Calculated properties

HgMoO4 in No. 88 by rVV10 (remark: without LO-TO splitting) => highest-frequency Γ mode without LO–TO splitting 821 cm-1